Calculated properties

We ran r2SCAN (on a learned potential's structures, which DFT didn't relax again where its forces were small, with any size correction from that potential's own relaxations) on Ba2NiTeO6 in Fm-3m (ion: O, by: vacancy, directions: 1) and found that its migration energy for vacancy-mediated O diffusion along the most favorable pathway is 1.70 eV.